{"compound": "gas-phase reaction Si(CH3)2(N(CH3)2)2 + cyclo[OSiH2OSiH2OSiH2] → Si(CH3)2(N(CH3)2)(OSiH2OSiH2OSiH2N(CH3)2)", "system": "second reactant: a molecular model of a siloxane ring of three Si; surface modeled: silica", "method": "ωB97X-D3(BJ)", "Si-N distance (broken bond, in the product) [Å]": 4.79, "Si-N Mayer bond order (broken bond, in the product)": 0.00}
{"compound": "transition state in the aqueous cleavage of the Si-N bond of Si(NH2)3-N(SiH3)2 (a cluster model of silicon nitride) by HCl", "system": "3 further explicit waters, etchant at 1 mol/L, its parts already together, direct path with no adduct; at this point: Si-Cl forms and Si-N breaks", "method": "B3LYP-D4/C-PCM", "Si-N distance (bond to the leaving group) [Å]": 2.398, "magnitude of the imaginary frequency [cm-1]": 187, "Si-Cl distance (forming bond) [Å]": 2.249, "angle between the forming bond and the bond to the leaving group [degrees]": 178}
{"compound": "the transition state of the gas-phase reaction Zr(N(CH3)2)4 + SiH(NH2)3 → ZrH(N(CH3)2)3 + Si(NH2)3(N(CH3)2)", "system": "singlet path; second reactant: a molecular model of a hydride on nitride; surface modeled: silicon nitride", "method": "ωB97X-D3(BJ)", "remark": "another of the model's groups binds in the highest saddle, which may lie too low", "Si-N distance (forming bond) [Å]": 1.90, "Si-N Mayer bond order (forming bond)": 0.76}
{"compound": "the fifth transition state in the aqueous cleavage of the Si-N bond of Si(NH2)2F-NHSiH3 (a cluster model of silicon nitride) by water", "system": "4 further explicit waters, in pure water, associative path; at this point: H transfer", "method": "B3LYP-D4/C-PCM", "Si-N distance (bond to the leaving group) [Å]": 2.012, "magnitude of the imaginary frequency [cm-1]": 672}
{"compound": "the fifth transition state in the aqueous cleavage of the Si-N bond of Si(NH2)2F-NHSiH3 (a cluster model of silicon nitride) by F⁻", "system": "3 further explicit waters, etchant at 1 mol/L, associative path; at this point: Si-N breaks", "method": "B3LYP-D4/C-PCM", "Si-N distance (bond to the leaving group) [Å]": 2.475, "magnitude of the imaginary frequency [cm-1]": 107}
{"compound": "first transition state in the aqueous cleavage of the Si-N bond of Si(OSiH3)3-NHSiH3 (a cluster model of silicon oxynitride) by HF2⁻", "system": "3 further explicit waters, etchant at 1 mol/L, associative path; at this point: Si-F forms", "method": "B3LYP-D4/C-PCM", "Si-N distance (bond to the leaving group) [Å]": 1.723, "magnitude of the imaginary frequency [cm-1]": 116, "Si-F distance (forming bond) [Å]": 2.258, "angle between the forming bond and the bond to the leaving group [degrees]": 81}
{"compound": "second transition state in the aqueous cleavage of the Si-N bond of Si(OSiH3)2(OH)-NHSiH3 (a cluster model of silicon oxynitride) by water", "system": "3 further explicit waters, in pure water, associative path; at this point: H transfer", "method": "B3LYP-D4/C-PCM", "Si-N distance (bond to the leaving group) [Å]": 1.728, "magnitude of the imaginary frequency [cm-1]": 497}
{"compound": "first transition state in the aqueous cleavage of the Si-N bond of Si(NHSiH3)(NH2)2-NH2 (a cluster model of silicon nitride) by F⁻", "system": "3 further explicit waters, etchant at 1 mol/L, associative path; at this point: Si-F forms", "method": "B3LYP-D4/C-PCM", "Si-N distance (bond to the leaving group) [Å]": 1.771, "magnitude of the imaginary frequency [cm-1]": 141, "Si-F distance (forming bond) [Å]": 2.390, "angle between the forming bond and the bond to the leaving group [degrees]": 176}
{"compound": "TS2 of aqueous Si-N scission by OH⁻ (silicon nitride modeled as the cluster Si(NH₂)₂F-N(SiH₃)₂)", "system": "3 further explicit waters, etchant at 1 mol/L, associative path; at this point: Si-N breaks", "method": "B3LYP-D4/C-PCM", "Si-N distance (bond to the leaving group) [Å]": 2.612, "magnitude of the imaginary frequency [cm-1]": 71}
{"compound": "fifth transition state in the aqueous cleavage of the Si-N bond of Si(NH2)3-N(SiH3)2 (a cluster model of silicon nitride) by HF with acetic acid", "system": "3 further explicit waters, etchant at 1 mol/L, its parts already together, associative path; at this point: H transfer", "method": "B3LYP-D4/C-PCM", "Si-N distance (bond to the leaving group) [Å]": 1.936, "magnitude of the imaginary frequency [cm-1]": 980}
{"compound": "third transition structure along the Si–N scission pathway for the aqueous reaction of HF with silicon nitride modeled as a Si(NH₂)(OH)₂-N(SiH₃)₂ cluster", "system": "3 further explicit waters, etchant at 1 mol/L, associative path; at this point: 2 H transfers", "method": "B3LYP-D4/C-PCM", "Si-N distance (bond to the leaving group) [Å]": 2.017, "magnitude of the imaginary frequency [cm-1]": 880}
{"compound": "gas-phase reaction Si(CH3)3(N(CH3)2) + Si(NH2)4 → Si(CH3)3(NH2) + Si(NH2)3(N(CH3)2)", "system": "second reactant: a molecular model of an amino group; surface modeled: silicon nitride", "method": "ωB97X-D3(BJ)", "Si-N distance (reacting bond in the first reactant) [Å]": 1.74, "Si-N Mayer bond order (reacting bond in the first reactant)": 1.07, "Hirshfeld charge on the Si in the first reactant [e]": 0.41, "Si-N distance (reacting bond in the second reactant) [Å]": 1.72, "Si-N Mayer bond order (reacting bond in the second reactant)": 1.18, "Hirshfeld charge on the Si in the second reactant [e]": 0.46}
{"compound": "fourth transition state in the aqueous cleavage of the Si-N bond of Si(NH2)3-N(SiH3)2 (a cluster model of silicon nitride) by HF with acetic acid", "system": "3 further explicit waters, etchant at 1 mol/L, its parts already together, associative path; at this point: H transfer", "method": "B3LYP-D4/C-PCM", "Si-N distance (bond to the leaving group) [Å]": 1.825, "magnitude of the imaginary frequency [cm-1]": 612}
{"compound": "first transition state in the aqueous cleavage of the Si-N bond of Si(NH2)2F-NHSiH3 (a cluster model of silicon nitride) by water", "system": "3 further explicit waters, in pure water, associative path; at this point: Si-O forms", "method": "B3LYP-D4/C-PCM", "Si-N distance (bond to the leaving group) [Å]": 1.720, "magnitude of the imaginary frequency [cm-1]": 96, "Si-O distance (forming bond) [Å]": 2.427, "angle between the forming bond and the bond to the leaving group [degrees]": 82}
{"compound": "the second transition state in the aqueous cleavage of the Si-N bond of Si(NH2)2F-NHSiH3 (a cluster model of silicon nitride) by water", "system": "6 further explicit waters, in pure water, associative path; at this point: H transfer", "method": "B3LYP-D4/C-PCM", "Si-N distance (bond to the leaving group) [Å]": 1.724, "magnitude of the imaginary frequency [cm-1]": 587}
{"compound": "second intermediate in the aqueous cleavage of the Si-N bond of SiCl(OH)2-NHSiH3 (a cluster model of nitride with leftover Cl) by HF", "system": "3 further explicit waters, etchant at 1 mol/L, associative path; at this point: adduct", "method": "B3LYP-D4/C-PCM", "Si-N distance (bond to the leaving group) [Å]": 1.956, "Si-F distance (new bond) [Å]": 1.630, "angle between the new bond and the bond to the leaving group [degrees]": 88}